Computed values

According to HSE06 on r2SCAN geometries, a Ga atom (bonded to 4 O at 1.80 to 1.90 Å) in a-InGaZnO4 (cooling rate 3 K/ps) (non-defective cell, melt-quench realization 2) (remark: such values missed their lab check; a learned potential made the glass) has a quadrupole coupling C_Q of ⁷¹Ga of -15.8 MHz.